DFT results

When the ilmenite-type SnMgO3(11-20) surface (film thickness 10.7 Å) is calculated with GGA-PBE, the valence band maximum below the vacuum level is 6.74 eV.
When substitutional fluorine on the oxygen site (F(O)) in pyrite-type HAlO2 (1 of 16 replaced) is calculated with GGA-PBEsol, the net μ_spin per cell is 0.969 μB and the maximum spin magnetic moment on a single atom is 0.118 μB.
When the AlBAs2(11-20) surface in R3m (film thickness 9.3 Å) is calculated with r²SCAN, the valence band maximum below the vacuum level is 5.15 eV.
We ran GGA-PBEsol on the (10-10) surface of ZrN in P63/mmc (11.0 Å film) and found that its E_vac − E_F is 4.01 eV. As measured, ZrN (Fm-3m) has a work function of 3.9 eV.
We ran PBE+D4 on the Bi2O2Se(101) surface in I4/mmm (film thickness 3.7 Å) and found that its E_surf is 0.61 J/m2.
We ran vdW-DF-C09 on MgCd2Cl6 in P-31m (remark: doubtful) and found that its reciprocal of the direction-averaged inverse hole effective mass is 1.696 mₑ.
We ran GGA-PBE on MnP-type CoP and found that its calculated band gap E_g is 0.00 eV.
We ran r²SCAN on substitutional titanium on the hafnium site (Ti(Hf)) in CrSi2-type Sn2Hf (16.7% Ti-doped) and found that its electronic density of states near the Fermi level (within about 0.4 eV) is 0.409 states/eV per atom.
We ran GGA-PBE on neutral antisite tellurium on the titanium sublattice (Te(Ti)) (12-fold site) in Ti5Te4 in I4/m (27-atom simulation cell) and found that its average outward movement of the atoms coordinating the defect site is 0.072 Å and its maximum host-atom displacement is 0.501 Å.
When the TiGeSi(010) surface in Fdd2 (film thickness 6.4 Å) is calculated with DFT-LDA, the ⟨d_NN⟩ is 2.569 Å, the slab thickness between the outermost nuclei is 4.490 Å and the closest atom–atom distance is 2.535 Å.
When the Al3As2Sb(11-20) surface in P3m1 (film thickness 6.2 Å) is calculated with r²SCAN, the E_surf is 0.76 J/m2.
When the M'-type TaYO4(010) surface (film thickness 5.5 Å) is calculated with GGA-PBEsol (remark: doubtful: it includes the strain energy of another functional's geometry), the E_surf is 0.69 J/m2.
When the InAg2(11-20) surface in R3m (film thickness 4.5 Å) is calculated with DFT-LDA, the E_surf is 0.99 J/m2.
We ran rev-vdW-DF2 on a sheet of CoCl2 in P-3m1 (1 layer) and found that its E_vac − E_CBM is 6.27 eV.
We ran GGA-PBEsol on substitutional tellurium on the arsenic site (Te(As)) (site 2 of 3) in GaIn3SbAs3 in Pmm2 (+1% equibiaxial strain parallel to (001), a {001} plane of the underlying tetragonal lattice, Te doping level 16.7%) and found that its calculated gap between the highest occupied and lowest unoccupied levels is 0.000 eV.
We ran WC on the MgSiO3(100) surface in C2/m (film thickness 15.5 Å) (remark: doubtful: it includes the strain energy of another functional's geometry) and found that its E_surf is 1.35 J/m2.
We ran GGA-PBE on TiSnSr2O6 in P4/mmm and found that its calculated band gap E_g is 1.82 eV.
When Al2Ga3In3As8 in Pm is calculated with PET-OMat-S (machine-learned potential), the formation energy per atom is -0.31 eV atom⁻¹.
We ran PBE+D3(BJ) on a neutral tungsten vacancy defect (Vac(W)) in ordered Mo0.5W0.5Se2 in P-6m2 (24-atom simulation cell) (remark: doubtful: the moment doesn't fit the electron count, so bands are partly filled on this k-mesh) and found that its net μ_spin per cell is 0.750 μB and its maximum spin magnetic moment on a single atom is 0.087 μB.
We ran HSE06@PBE on the Lu2O3(0001) surface in P-3m1 (film thickness 11.3 Å) and found that its valence band maximum below the vacuum level is 7.99 eV.
We ran DFT-LDA on the NiAs-type TiAs(11-20) surface in P6_3/mmc (film thickness 3.6 Å) and found that its E_vac − E_F is 4.91 eV.
We ran r2SCAN+D3(BJ) on the GaAuLi2(110) surface in F-43m (film thickness 4.4 Å) (remark: doubtful) and found that its E_vac − E_F is 3.10 eV.
When the AlNO4(100) surface in P2_1 (film thickness 11.6 Å) is calculated with r²SCAN, the E_vac − E_CBM is 5.36 eV.
When MgCaSr2F8 in I4/mmm is calculated with PET-MAD-S 1.6 (machine-learned potential), the formation energy per atom is -4.06 eV atom⁻¹.